{"formula": "MnCo7", "sg": "Fm-3m", "case": "neutral C interstitial, 32-atom cell, Co-rich", "xc": "r²SCAN+rVV10", "defect formation energy [eV]": 1.1}
{"formula": "Zr2BTe", "sg": "P63/mmc", "xc": "DFT-r2SCAN", "lattice constant a [Å]": 3.662, "lattice constant c [Å]": 13.37}
{"formula": "SnSi₆CGe₆", "sg": "Cm, No. 8", "case": "bismuth at the germanium position (Bi_Ge) (site 6 of 6), 1 in 18", "xc": "DFT-HSE06", "density of states within about 0.4 eV of the Fermi level [states/eV per atom]": 0.054}
{"formula": "Rh2Pt4In5Sn3", "sg": "Pm", "xc": "DFT-HSE06", "energy of formation [eV per atom]": -0.5}
{"formula": "Hf₅Co₂Pt", "sg": "Fmmm, No. 69", "case": "copper at the cobalt position (Cu_Co), 1 in 8", "xc": "DFT-r2SCAN", "substitution energy [eV]": 0.4}
{"formula": "Ti₄P₃", "sg": "I4̄3d, No. 220", "case": "neutral phosphorus vacancy (V_P), 28-atom cell, P-rich", "xc": "DFT (LDA)", "remark": "doubtful: it includes the strain energy of another functional's geometry", "defect formation energy [eV]": 3.4}
{"formula": "Cd₆SSe₄Te", "sg": "P1, No. 1", "case": "indium at the cadmium position (In_Cd) (next to 1 S, 2 Se and 1 Te), 1 in 18", "xc": "DFT-r2SCAN", "lattice constant a [Å]": 6.176, "lattice constant b [Å]": 7.567, "lattice constant c [Å]": 8.742, "mean distance from the doped site to its 4 nearest neighbours [Å]": 2.686, "change in volume per atom [%]": 1.028}
{"formula": "Ta₂AlC MAX phase", "sg": "P6₃/mmc, No. 194", "case": "molybdenum at the tantalum position (Mo_Ta), 1 in 16", "xc": "DFT-HSE06", "density of states within about 0.4 eV of the Fermi level [states/eV per atom]": 0.268}
{"formula": "Sc₅Se₄S", "sg": "I4/m, No. 87", "case": "neutral antisite scandium on the selenium sublattice (Sc_Se), 30-atom cell", "xc": "r²SCAN+rVV10", "density of states within about 0.4 eV of the Fermi level [states/eV per atom]": 0.609}
{"formula": "NpCl₄(110)", "sg": "I4₁/amd, No. 141", "case": "8.7 Å film", "xc": "DFT-PBEsol", "surface energy [J/m²]": 0.1}
{"formula": "NaCdSbS₃", "sg": "C2/c, No. 15", "case": "neutral sulfur vacancy (V_S) (6-fold site), 24-atom cell, from the pure elements", "xc": "r²SCAN+SOC", "remark": "doubtful: it includes the strain energy of another functional's geometry", "defect formation energy [eV]": 2.3}
{"formula": "Ca₂BiAs(110)", "sg": "P4/mmm, No. 123", "case": "10.0 Å film", "xc": "HSEsol", "calculated band gap [eV]": 0.0}
{"formula": "ZrRu₂Si₂", "sg": "I4/mmm, No. 139", "xc": "MACE-MPA-0 (machine-learned potential)", "shear modulus (Hill average) [GPa]": 76.30, "Young's modulus (Hill average) [GPa]": 202.6, "elastic constant C11 [GPa]": 286.4, "elastic constant C12 [GPa]": 141.2, "elastic constant C13 [GPa]": 145.2, "elastic constant C33 [GPa]": 333.4}
{"formula": "Hf₄Bi₂SbP", "sg": "P3̄m1, No. 164", "case": "zirconium at the hafnium position (Zr_Hf) (3-fold site), 6.25% Zr", "xc": "DFT-r2SCAN", "lattice constant a [Å]": 3.961, "lattice constant c [Å]": 13.60, "mean distance from the doped site to its 3 nearest neighbours [Å]": 2.624, "change in volume per atom [%]": 0.258}
{"formula": "LaAg₂Zn", "case": "(112̄0)-oriented film, about 11 Å thick (on the ordered crystal's own axes), with Au for the outermost Ag", "xc": "DFT-PBEsol", "work function [eV]": 3.7}
{"formula": "Au₆InSn₃", "sg": "Cmc2₁, No. 36", "case": "neutral tin vacancy (V_Sn) (5-fold site), 40-atom cell, from the pure elements", "xc": "DFT (LDA)", "remark": "doubtful: it includes the strain energy of another functional's geometry", "defect formation energy [eV]": 1.7}